DFT results

cubic Cd₆PtO₈ (cadmium platinum oxide) (space group Fm3̄m, no. 225)
functional: a calculation of effective masses (r2SCAN on HSE06's structure, without spin-orbit coupling)
mean hole mass: 1.35 mₑ
density-of-states mass of the electrons: 0.22 mₑ
electron mass in the lightest direction: 0.22 mₑ
electron mass in the heaviest direction: 0.22 mₑ
electrons' distance to the next band at their edge: 3.26 eV
density-of-states mass of the holes: 2.76 mₑ

cubic GdMgOsH₆ (gadolinium magnesium osmium hydride) (space group F4̄3m, no. 216)
functional: r²SCAN
formation energy: -0.4 eV per atom

hexagonal SbBr₃ (space group P6₃/mmc, no. 194)
functional: HSE06+D3
formation energy: -0.5 eV per atom
lab value: SbBr3 (phase not stated): formation enthalpy -62.1 kcal/mol (298 K)

hexagonal CaRu₃B₂ (calcium ruthenium boride) (space group P6/mmm, no. 191)
functional: PBEsol
shear modulus: 75 GPa
Young's modulus: 202 GPa